Simulation summary

C2 Mg1 Sc2 [P-6m2, hexagonal] (-1% (0001) biaxial strain) was studied in AM05 (remark: doubtful: the gap is so narrow that the bands may be crossed or inverted), where its calculated E_g equals 0.0 eV.